Simulation summary

Crystal  Case  Method  Remark  Result
amorphous Al2O3 with 7.2 F atoms/nm²  surface Al atom (bonded to F and 3 O, and to C of the adsorbate; 1.4 Å below the adsorbate-free surface's top heavy atom) beside intact adsorbed AlMe3, coverage 0.90 × 10¹⁴ cm⁻²  r2SCAN ΔSCF on r2SCAN+rVV10 geometries  its lab check passed, but had no case like this; one small patch, and a learned potential made the glass; the surface is metastable, as it has a lower form; partly dissociated, with a bond stretched by over 18%; at best metastable, as a reacted form is lower; a bond of the surface opens  Al 2p3/2 BE shift from the substrate signal -0.06 eV; initial-state contribution to the substrate-referenced aluminum 2p3/2 binding-energy shift -0.01 eV; core-hole screening contribution to the Al 2p3/2 BE shift relative to the substrate signal -0.05 eV
isolated neutral Re–Au atom pair  lowest state found, E(AB) − E(A) − E(B)  scalar-relativistic CCSD(T)  not checked against measurements; lacks spin-orbit coupling, which matters here  interatomic potential energy U(r) at r = 1.1 Å 199.8 eV; interatomic potential energy U(r) at r = 1.2 Å 125.9 eV; interatomic potential energy U(r) at r = 1.3 Å 80.17 eV; interatomic potential energy U(r) at r = 1.4 Å 51.31 eV; interatomic potential energy U(r) at r = 1.5 Å 33.13 eV; interatomic potential energy U(r) at r = 1.6 Å 21.64 eV